Calculated properties

When AlB3As2P2 (Fmm2, no. 42) is calculated with RPA@r²SCAN, the excess enthalpy over a mechanical mixture of P-4m2 B2AsP and P-4m2 Al2AsP is 191.2 meV per atom.